Simulation summary

Task: estimate the r2SCAN on HSE06 geometries result for Nb on Hf's site next to Si on Hf's site in monoclinic HfO2 (P21/c) (charge -1, spin 1, about C1 symmetry, nucleus: Nb with 7 O at 2.10 to 2.31 Å, part of the defect and with the most spin) (remark: transition-metal guests' couplings missed their lab check; much of the isotropic part may be the PAW potential's error; the PAW potential put a test molecule's isotropic part far off; the orbital term is left out, and may be large; in a test radical the isotropic part was over 25% off the all-electron value).
Answer: ⁹³Nb isotropic hyperfine coupling constant -228 MHz

Task: estimate the DD-PBE0 on HSE06 geometries result for a Nb–La defect pair (Nb_Zr–La_Zr) in monoclinic ZrO2 (#14) (charge +1, spin 1/2, about C1 symmetry, nucleus: Nb with 7 O at 1.87 to 2.30 Å, part of the defect, 4.65 Å from the atom with the most spin) (remark: transition-metal guests' couplings missed their lab check; a lower, rearranged state exists).
Answer: ⁹³Nb isotropic hyperfine coupling constant -0.35 MHz and axial part (A∥ − A_iso)/2 of the niobium-93 hyperfine tensor 0.20 MHz